Simulation summary

Crystal; Space group; Theory; Bulk modulus [GPa]
CaSiN2; Pbca; r²SCAN; 142
TiV5C4; C2/m; r²SCAN; 232